Simulation summary

TaMoCSe2 (P3m1) was studied in r2SCAN+D3(BJ), where its lowest optical phonon at the zone centre (negative if imaginary) equals 109.1 cm⁻¹.

BiHgRbBr3Cl3 (P1, No. 1) was studied in DFT (LDA) (remark: doubtful), where its hole mass (harmonic mean over directions) equals 5.575 m_e.

Within DFT-r2SCAN, TiSiO4 (Cmmm) is found to have a formation energy of -3.0 eV/atom.

antiperovskite SnSr3O (Pm-3m, No. 221) was studied in MACE-MPA-0 (machine-learned potential), where its volume equals 27 Å³/atom.